{"compound": "Sr₅Sn₂As₆", "space_group": "Pbam, No. 55", "system": "neutral vacancy on the Sr sublattice, 2a site (0, 0, 0), Sr-rich conditions", "method": "r²SCAN+rVV10", "E_f [eV]": 4.45}
{"compound": "scheelite-type ScVO4", "space_group": "I41/a", "system": "neutral V vacancy, V-rich", "method": "DFT-r2SCAN", "E_f [eV]": 12.53}
{"compound": "ScCrC₂", "space_group": "P6₃/mmc, No. 194", "system": "neutral vacancy on the C sublattice, μ_C at the C-rich limit", "method": "DFT-r2SCAN", "E_f [eV]": 0.97}
{"compound": "ScSb₃S₆", "space_group": "P2₁/m, No. 11", "system": "neutral vacancy on the Sc sublattice, μ_Sc at the Sc-rich limit", "method": "r²SCAN+rVV10", "E_f [eV]": 6.70}
{"compound": "antiperovskite Co₃ZnC", "system": "neutral vacancy on the Zn sublattice, μ_Zn at the Zn-rich limit", "method": "DFT-r2SCAN", "E_f [eV]": 2.21}
{"compound": "In₂AsP", "space_group": "I-42d, No. 122", "system": "neutral vacancy on the As sublattice, μ_As at the As-rich limit", "method": "r²SCAN+rVV10", "E_f [eV]": 3.09}
{"compound": "YPt2B", "space_group": "P6222", "system": "neutral B vacancy, B-rich", "method": "DFT-r2SCAN", "E_f [eV]": 1.46}
{"compound": "RbCuO", "space_group": "I4/mmm, No. 139", "system": "neutral vacancy on the Rb sublattice, μ_Rb at the Rb-rich limit", "method": "DFT-r2SCAN", "E_f [eV]": 2.41}
{"compound": "Cu3V2O8", "space_group": "P21/c", "system": "neutral O vacancy, site 4e at 0.02 0.74 0.55, O-rich", "method": "DFT-r2SCAN", "E_f [eV]": 2.73}
{"compound": "BaTiSe3", "space_group": "P63/mmc", "system": "neutral Ti vacancy, Ti-rich", "method": "r²SCAN+rVV10", "remark": "Another defect let the crystal relax to a form that is 11 meV per atom lower, so the crystal is unstable at 0 K, and these numbers are for the undistorted form", "E_f [eV]": 5.84}
{"compound": "Cd₂Zn₂TeSe₃", "space_group": "C2, No. 5", "system": "neutral vacancy on the Te sublattice, μ_Te at the Te-rich limit", "method": "r²SCAN+rVV10", "E_f [eV]": 2.73}
{"compound": "Sc2TiRh5B2", "space_group": "P4/mbm", "system": "neutral Sc vacancy, Sc-rich", "method": "DFT-r2SCAN", "E_f [eV]": 3.91}